Computed values

## Ba$_{3}$PuSe$_{7}$ (Imm2)
r²SCAN+rVV10 results
net moment: 0.36 μB/atom